Q: What does r²SCAN+rVV10 give for monoclinic Sb$_2$SeS$_2$ (No. 12)?
A: The main component V$_{zz}$ of the EFG tensor at Se is 21.0 ×10²¹ V/m² and the asymmetry parameter of the electric field gradient at Se is 0.68.

Q: What does r²SCAN+rVV10 give for triclinic C$_{24}$H$_{19}$NO$_5$S (No. 1)?
A: The main component V$_{zz}$ of the EFG tensor at N is 5.99 ×10²¹ V/m², the asymmetry parameter of the electric field gradient at N is 0.65, the N NQCC (absolute value) is 2.96 MHz, the frequency of the uppermost N NQR line is 2.70 MHz, the main component V$_{zz}$ of the EFG tensor at S is 15.6 ×10²¹ V/m² and the asymmetry parameter of the electric field gradient at S is 0.40.

Task: estimate the r²SCAN result for tetragonal Sc$_2$Co$_5$SnSi$_2$ (No. 127).
Answer: main component V$_{zz}$ of the EFG tensor at Sc 2.37 ×10²¹ V/m², asymmetry parameter of the electric field gradient at Sc 0.68, Sc NQCC (absolute value) 12.6 MHz, frequency of the uppermost Sc NQR line 2.57 MHz, main component V$_{zz}$ of the EFG tensor at Sn 8.80 ×10²¹ V/m² and asymmetry parameter of the electric field gradient at Sn 0.00

Task: estimate the r²SCAN result for orthorhombic La$_2$Al$_2$Ge (No. 63).
Answer: main component V$_{zz}$ of the EFG tensor at Ge -3.13 ×10²¹ V/m², asymmetry parameter of the electric field gradient at Ge 0.01, Ge NQCC (absolute value) 14.8 MHz and frequency of the uppermost Ge NQR line 2.47 MHz

Task: estimate the r²SCAN+U+rVV10 result for tetragonal RbMnBr$_2$F (No. 123).
Answer: main component V$_{zz}$ of the EFG tensor at Rb 1.52 ×10²¹ V/m², asymmetry parameter of the electric field gradient at Rb 0.00, Rb NQCC (absolute value) 4.90 MHz, frequency of the uppermost Rb NQR line 2.45 MHz, main component V$_{zz}$ of the EFG tensor at Mn -7.02 ×10²¹ V/m² and asymmetry parameter of the electric field gradient at Mn 0.00

Q: What does r²SCAN give for tetragonal ZrFeP (No. 129)?
A: The main component V$_{zz}$ of the EFG tensor at Zr is -2.05 ×10²¹ V/m², the asymmetry parameter of the electric field gradient at Zr is 0.00, the Zr NQCC (absolute value) is 8.71 MHz, the frequency of the uppermost Zr NQR line is 2.61 MHz, the main component V$_{zz}$ of the EFG tensor at Fe is 0.18 ×10²¹ V/m² and the asymmetry parameter of the electric field gradient at Fe is 0.00.

Q: What does r²SCAN give for trigonal CsKHgF$_6$ (No. 156)?
A: The main component V$_{zz}$ of the EFG tensor at Cs is 0.50 ×10²¹ V/m², the asymmetry parameter of the electric field gradient at Cs is 0.05, the Cs NQCC (absolute value) is 0.041 MHz, the frequency of the uppermost Cs NQR line is 0.009 MHz, the main component V$_{zz}$ of the EFG tensor at K is -0.53 ×10²¹ V/m² and the asymmetry parameter of the electric field gradient at K is 0.02.

Q: What does r²SCAN give for monoclinic Ca$_2$Pt$_2$In$_3$ (No. 12)?
A: The main component V$_{zz}$ of the EFG tensor at Ca is -2.77 ×10²¹ V/m², the asymmetry parameter of the electric field gradient at Ca is 0.42, the Ca NQCC (absolute value) is 2.74 MHz and the frequency of the uppermost Ca NQR line is 0.576 MHz.

Q: What does r²SCAN+rVV10 give for monoclinic BiTeS (No. 12)?
A: The main component V$_{zz}$ of the EFG tensor at Bi is -15.5 ×10²¹ V/m², the asymmetry parameter of the electric field gradient at Bi is 0.28, the Bi NQCC (absolute value) is 158 MHz, the frequency of the uppermost Bi NQR line is 26.2 MHz, the main component V$_{zz}$ of the EFG tensor at Te is 62.2 ×10²¹ V/m² and the asymmetry parameter of the electric field gradient at Te is 0.05.

Task: estimate the r²SCAN result for monoclinic Ho$_2$Mo$_2$C$_3$ (No. 12).
Answer: main component V$_{zz}$ of the EFG tensor at Mo -18.1 ×10²¹ V/m², asymmetry parameter of the electric field gradient at Mo 0.34, Mo NQCC (absolute value) 9.63 MHz and frequency of the uppermost Mo NQR line 2.83 MHz

Task: estimate the r²SCAN result for orthorhombic ScIrAl$_2$ (No. 63).
Answer: main component V$_{zz}$ of the EFG tensor at Sc -5.69 ×10²¹ V/m², asymmetry parameter of the electric field gradient at Sc 0.75, Sc NQCC (absolute value) 30.3 MHz, frequency of the uppermost Sc NQR line 6.10 MHz, main component V$_{zz}$ of the EFG tensor at Al 2.12 ×10²¹ V/m² and asymmetry parameter of the electric field gradient at Al 0.28

Task: estimate the r²SCAN+rVV10 result for monoclinic Ba$_2$ZnInN (No. 11).
Answer: main component V$_{zz}$ of the EFG tensor at Zn -13.7 ×10²¹ V/m², asymmetry parameter of the electric field gradient at Zn 0.54, Zn NQCC (absolute value) 40.4 MHz, frequency of the uppermost Zn NQR line 11.5 MHz, main component V$_{zz}$ of the EFG tensor at In -22.6 ×10²¹ V/m² and asymmetry parameter of the electric field gradient at In 0.59